DFT results

DFT (r2SCAN) run on In₂TiZr in P4/mmm finished: net magnetic moment μ = 0.00 μB per atom
DFT (r2SCAN) run on Fe6NiRh in I4/mmm finished: net magnetic moment μ = 2.38 μB per atom
r²SCAN+U run on Fe₃HfO₁₂Sr₄ in R3̄ finished: net magnetic moment μ = 0.60 μB per atom
HSE06+D3 run on Br₂CuLi in R3̄m finished: net magnetic moment μ = 0.00 μB per atom
DFT (r2SCAN) run on FeMnNi₂ in P4/mmm finished: net magnetic moment μ = 2.08 μB per atom
r²SCAN+U run on LiFeTiO4 in Imma finished: net magnetic moment μ = 0.00 μB per atom [experiment: LiFeTiO4 (spinel, Fd-3m): saturation moment per atom 0.011 μB (not the sample quenched from 1000 C)]
r²SCAN+U run on CoO₆Pt₂Sc in Imma finished: net magnetic moment μ = 0.00 μB per atom
DFT (PBE) run on CuKTe₃Zr in Cmcm finished: net magnetic moment μ = 0.00 μB per atom
r²SCAN+rVV10 run on Cs4CrP2Te in P2/m finished: net magnetic moment μ = 0.00 μB per atom
r²SCAN+rVV10 run on Ti7Cl16 in Pnnm (remark: the magnetic order is undecided) finished: net magnetic moment μ = 0.00 μB per atom
DFT (PBE) run on BPt₂Tm in P6₂22 (remark: 4f moments left out) finished: net magnetic moment μ = 0.00 μB per atom
r²SCAN+rVV10 run on GdIS in Pmmn finished: net magnetic moment μ = 0.00 μB per atom
DFT (r2SCAN) run on Hf₂La₂N₅Ta₂ in P3̄m1 finished: net magnetic moment μ = 0.00 μB per atom
DFT (r2SCAN) run on AgF₃ in C222₁ finished: net magnetic moment μ = 0.00 μB per atom
r²SCAN+rVV10 run on lanarkite (O₅Pb₂S) finished: net magnetic moment μ = 0.00 μB per atom
rev-vdW-DF2 run on CsGaI₄ in P4₂/nmc finished: net magnetic moment μ = 0.00 μB per atom
DFT (r2SCAN) run on Sc3Pt4In in R-3m finished: net magnetic moment μ = 0.00 μB per atom
DFT (r2SCAN) run on Gd₂NiPt in Fm3̄m finished: net magnetic moment μ = 0.00 μB per atom
DFT (r2SCAN) run on RbCaCl3 in Cmcm finished: net magnetic moment μ = 0.00 μB per atom
DFT (PBE) run on C₂CaMgNi₆ in P4/mmm finished: net magnetic moment μ = 0.00 μB per atom
r²SCAN+U run on Co₂O₆Re in P4₂nm finished: net magnetic moment μ = 0.00 μB per atom
DFT (r2SCAN) run on GdIr₄Ni in P6₃/mmc finished: net magnetic moment μ = 1.13 μB per atom
DFT (r2SCAN) run on Fe₄MnRh₂ in I4/mmm finished: net magnetic moment μ = 2.43 μB per atom
r²SCAN+rVV10 run on Cs2MoTc2As3 in Amm2 finished: net magnetic moment μ = 0.00 μB per atom
r²SCAN+rVV10 run on O₆Tl₃V in Cm finished: net magnetic moment μ = 0.00 μB per atom
r²SCAN+U+rVV10 run on Cl₈FeOs in P2 finished: net magnetic moment μ = 0.00 μB per atom
hybrid DFT (HSE06) run on BiK₂ScTe₄ in P2/c finished: net magnetic moment μ = 0.00 μB per atom
r²SCAN+rVV10 run on CCl₂Nb₂ MXene in P3̄m1 finished: net magnetic moment μ = 0.00 μB per atom
DFT (r2SCAN) run on Pd3Tl4Pb2 in P6/mmm finished: net magnetic moment μ = 0.00 μB per atom
DFT (PBE) run on CsK in Fm3̄m finished: net magnetic moment μ = 0.00 μB per atom
r²SCAN+D4 run on ClS₃ in P1̄ finished: net magnetic moment μ = 0.00 μB per atom
r²SCAN0 run on F₆Ga₃NaO₂ in P3̄m1 finished: net magnetic moment μ = 0.00 μB per atom